Simulation summary

compound; symmetry; system; functional; remark; result
Ge; Fd-3m; ordered alloy with Sn on 1 of 16 Ge sites, neutral Ge15Sn cell of symmetry F-43m, in shear on (111) along [11-2], other stresses relaxed; PBEsol; -; "true (Cauchy) shear stress when sheared by 21% 4.23 GPa; true (Cauchy) shear stress when sheared by 24.5% 4.24 GPa; true (Cauchy) shear stress when sheared by 28% 4.16 GPa; true (Cauchy) shear stress when sheared by 31.5% 4.05 GPa"
adsorbate-free Si(001)-(2x1); -; band of the antisymmetric Si-H stretch of SiH3 bonded to Sn (one mode per cell) at the reacting site after the step SiH4(g) → SiH3* + H* (at the two atoms of one dimer (bare Si and bare Sn)), cell area 2.4 nm²; r²SCAN+rVV10; "not checked against measurements; the product may have lower forms"; infrared intensity per cell for polarization perpendicular to the surface 0.2 km/mol
bare GaN(10-10); -; ordered monolayer of the thiol C2H6S (R-SH → RS* + H*, R = ethyl, H* on a surface anion); r²SCAN+rVV10 on rev-vdW-DF2 geometries; this kind of calculation missed its lab check; coverage Γ of lowest E per molecule (tested at 2.43, 3.04 and 4.06) 3.04 molecules/nm²
baddeleyite-type hafnium dioxide; -; (Al_{Hf}–Va_{O}) defect complex, 3-coordinate O site, mean O–Hf bond length 2.08 Å, spin-only moments 1 μB (charge +2) and 0 μB (charge +1), charge +1 in a higher-lying local minimum; r2SCAN; "one charge would lose its carrier to a band; from an extrapolated curve; such values missed their lab check"; "relaxation energy in charge state +2, from the equilibrium geometry of charge state +1 0.83 eV; Huang-Rhys parameter for charge state +2, from the relaxed geometry of charge state +1 32"
niobium trialuminide; #139; Zr_{Al} defect, lowest-energy inequivalent site, rich limits bounded by the elemental phases or spontaneous vacancy formation, competing compounds not considered; optB86b-vdW on r²SCAN geometries; not checked against measurements; "dissolution energy of Zr from bulk Zr (Nb-rich) 0.30 eV; dissolution energy of Zr from bulk Zr (Al-rich) 0.86 eV"
a-Si4O5N2; -; reaction Si-N + H2 → Si-H + H-N of one molecule with one Si-N bond, once reacted, for a typical 1.71 Å bond whose attacked Si has 1 O and 3 N neighbours and whose leaving N has 3 Si neighbours at 113° and 119° to the bond; r²SCAN+rVV10; "a learned potential made the glass; the attacked bond doesn't fully break"; "distance between the attacked Si and the leaving N 1.95 Å; Si···H separation of the attacked centre and the guest molecule's attacking atom 1.51 Å; distance d(H–H) between the molecule's attacking atom and the atom being transferred 2.05 Å; interatomic distance between the departing N and the migrating H 1.03 Å"
4H-SiC; P63mc; Au on Si's site, 4H polytype, charge -1, spin 1, on the hexagonal site of Si, about Cs symmetry, nucleus: Au with 4 C at 2.13 to 2.14 Å, part of the defect and with the most spin; HSE06; "transition-metal guests' couplings missed their lab check; the ground state is unsure; the orbital term is left out, and may be large"; "¹⁹⁷Au hyperfine A-tensor eigenvalue closest to zero -56.6 MHz; middle-magnitude ¹⁹⁷Au hyperfine A-tensor eigenvalue -57.3 MHz; largest-magnitude principal value of the ¹⁹⁷Au hyperfine tensor -90.8 MHz; ¹⁹⁷Au isotropic hyperfine constant, core-polarization contribution -21.4 MHz"
stibnite antimony(III) sulfide; #62; Zn_{Sb} defect, Wyckoff 4c, CN = 6 (S), d_avg = 2.84 Å; DD-RSH-CAM; -; "d_min(Zn–S), q = +1 2.35 Å; Δr(Zn) from the lattice site, q = +1 0.76 Å; d_min(Zn–S), q = -1 2.30 Å; Δr(Zn) from the lattice site, q = -1 0.98 Å"
palladium; #225; under (111)[-1-12] shear, all other stress components relaxed; r2SCAN; "not checked against measurements; a lower, probably false magnetic state was set aside; approximate; only a few wavevectors were tested"; "σ_true at first loss of stability (elastic instability) 3.32 GPa; engineering shear strain at the onset of instability 10.0 %"
a Si vacancy near the interface of SiO2 on 4H-SiC(1-100); -; 1.1 Å into the 4H-SiC from interface 2, at a site bonded to 3 C + 1 O, Fermi level at the VBM of 4H-SiC, against Si; HISS; "one site in one model; includes a wider rearrangement of the stack; its rebonding leaves an atom further out short of a bond; a broken-symmetry spin state; not checked against measurements"; "E^f (q = -1) 10.89 eV; E^f (q = -2) 13.59 eV"
Zn4SeS3; P-43m; N on S's site, an ordered alloy; r²SCAN with HSE06 band edges; "a further charge may be stable; this method missed its lab check"; "highest stable charge q 0.00 e; lowest stable charge state q -1 e"
indium(III) phosphide; -; (C_{P}–P_{In}) defect complex, charge 0, spin 1/2, about Cs symmetry, nucleus: P with 1 C at 1.79 Å and 2 P at 2.37 to 2.38 Å, part of the defect, 2.6 Å from the atom with the most spin; HSE06; -; "net unpaired spin inside the atomic Voronoi polyhedron 0.164 electrons; net s-electron spin within the atom's projector augmented-wave sphere 0.103 electrons; Np↑ − Np↓ in the atom's PAW sphere 0.054 electrons; d-projected spin magnetization within the atom's PAW sphere 0.003 electrons"
zinc-blende GaP; F-43m; Mo on Ga's site, in its lowest form at each charge; DD-r²SCAN; not checked against measurements; "trace of the relaxation volume tensor for q = +1, EF at the VBM 4.7 Å^3; relaxation volume (charge state +1, electron reservoir at the CBM) 1.8 Å^3; biaxial strain coefficient of the formation energy ((001) plane, tensile strain positive) in charge state +1, Fermi energy at the valence-band maximum -30 meV/%; first derivative of the defect formation energy with respect to tensile strain, [110] uniaxial stress, q = +1, Fermi level pinned at the top of the valence band -15 meV/%"
shorted capacitor of polar (Pca21) Hf0.5Zr0.5O2 (001) on Ti-ended TiN(111) and under Nb-ended NbN(111); -; 8 cation planes thick, ordered alloy, rock-salt TiN and rock-salt NbN strained to fit the film, abrupt single-domain model, polarization counted from cubic fluorite, at the top electrode; RPBE on r²SCAN+rVV10 geometries; "the same calculation in r2SCAN+rVV10 missed its lab check; an electrode reconstructed; a band edge may be pinned at the Fermi level; electrons in the film probably pin an interface's barrier; includes any change in the interface's bonding"; ΔφBn on switching P from pointing toward the electrode to pointing away from it 0.59 eV
corundum (aluminium oxide); -; Ta_{Al} defect, total magnetization (μB): 0 for q = +2, 1 for q = +1; HISS; such values missed their lab check; emission linewidth at 0 K for hole capture by the +1 charge state 0.76 eV
surface reaction Al(CH3)2Cl(ads) → Al(CH3)2(ads) + Cl(ads) on Al3Sc(111) (Al/Sc termination, Al precoverage 16.4 nm⁻²); -; surface cell area 1.16 nm²; harmonic transition-state theory on RPBE//rev-vdW-DF2; "the surface itself rearranges; may be too fast, as any rise to the separated fragments isn't counted"; log10 of the reaction probability per gas-surface collision at 300 °C -2.1
NiAl; Pm-3m; in shear on (112) along [11-1], other stresses relaxed; r2SCAN; -; "change in volume when sheared to 1.4% strain 0.0 %; change in volume when sheared to 3.5% strain 0.1 %; change in volume when sheared to 7% strain 0.2 %; change in volume when sheared to 10.5% strain 0.5 %"
amorphous In-Zn oxide (In:Zn = 1:3); -; "O atom (of a hydroxyl; neighbours Zn at 2.06 Å (which has 4 O), Zn at 2.07 Å (4 O), Zn at 2.12 Å (4 O); H at 0.972 Å; 0.97 Å from the defect) at interstitial H (charge +1; as a hydroxyl; nearest metals Zn at 2.3 Å, Zn at 2.4 Å, Zn at 2.5 Å, Zn at 2.8 Å and In at 3.3 Å)"; HSE06 ΔSCF on r²SCAN geometries; "a learned potential made the glass; includes a lasting rearrangement of the glass; without the cell's charged background, about 0.2 eV higher per unit of positive charge"; O 1s binding energy relative to the average for oxygen in the defect-free film 1.41 eV
magnesium and tungsten co-doped ZrO2, antipolar orthorhombic phase (Pbca), at 6.25% and 6.25% of cation sites, respectively; -; fully relaxed Zr28Mg2W2O64 supercell, one special quasi-random structure; r²SCAN+rVV10; not checked against measurements; relative energy (polar Pca2_1 phase = 0) -7.7 meV per formula unit
N2H4/Ru(0001) precovered with cod at a density of 1.3 nm⁻²; -; 1.59 nm² cell, cod: 1,5-cyclooctadiene; r²SCAN+rVV10//rev-vdW-DF2; the same calculation in rev-vdW-DF2 missed its lab check on clean surfaces; adsorption energy, with more negative values meaning stronger binding -1.44 eV
wet-chemical Si-Si bond oxidation by aqueous peracetic acid in a Si(OH)3-SiH(SiH3)2 cluster representing silicon; -; with 3 extra water molecules treated explicitly, 1 mol L⁻¹ etchant, oxidation via a multistep mechanism; r²SCAN-D4/SMD//B3LYP-D4; this method missed its lab check; "relative Gibbs energy of the pre-reactive complex (25 °C, separated reactants as zero) 7.6 kJ mol⁻¹; Gibbs free energy difference ΔG at 25 °C of transition state 1 (Si-O formation accompanied by H transfer) with respect to the sum of the isolated reactants 58.8 kJ mol⁻¹; relative free energy ΔG of the adduct IM1 at 25 °C (separated reactants taken as zero) 41.9 kJ mol⁻¹; second-intermediate free energy referenced to the free reactants (adduct, 25 °C) 35.2 kJ mol⁻¹; G_rel(TS3) referenced to separated reactants, Si-O bond making, Si-Si and O-O bond breaking plus H transfer, 25 °C 27.8 kJ mol⁻¹; relative free energy of the product complex (PC) at 25 °C, with the sum of the isolated reactants set to zero -505.9 kJ mol⁻¹"
amorphous In-Ga-Zn oxide (In:Ga:Zn = 3:1:2); -; "O atom (bonded to 3 In and 1 Ga; 3.05 Å from the defect) at an O vacancy holding one H (charge -1; as H on metal; the missing O was bonded to 1 In and 2 Zn; nearest metals Zn at 1.8 Å, In at 1.9 Å, Zn at 1.9 Å, In at 3.1 Å and Ga at 3.5 Å)"; r2SCAN; "such values missed their lab check; a learned potential made the glass; it may ionize in a larger cell; metals trap two of the electrons, and in HSE06 such forms are almost never as stable as charge +1"; "¹⁷O quadrupole coupling constant (C_Q) 3.36 MHz; quadrupole asymmetry parameter η 0.51"
zirconium orthosilicate; #141; Cr_{Zr} defect; r2SCAN; -; "d_min(Cr–O), q = +2 1.93 Å; Δr(Cr) from the lattice site, q = +2 0.00 Å; d_min(Cr–O), q = +1 2.01 Å; Δr(Cr) from the lattice site, q = +1 0.00 Å; d_min(Cr–O), q = -1 1.99 Å; Δr(Cr) from the lattice site, q = -1 0.38 Å"
beta-gallia; #12; (Al_{Ga}–Fe_{Ga}) defect complex, charge +1, spin 2, on the Ga site with 6 O at a mean 2.00 Å and the Ga site with 6 O at a mean 2.00 Å, about C1 symmetry, nucleus: O with 1 Fe at 1.89 Å and 3 Ga at 1.91 to 2.18 Å, 1.89 Å from the atom with the most spin; HSE06; the ground state is unsure; "¹⁷O principal hyperfine coupling constant (smallest in magnitude) 3.42 MHz; ¹⁷O A-tensor eigenvalue of intermediate magnitude -7.03 MHz; ¹⁷O HFC principal value Aii (greatest in magnitude) -7.92 MHz; core correction A1c to the ¹⁷O Fermi-contact hyperfine coupling -1.98 MHz"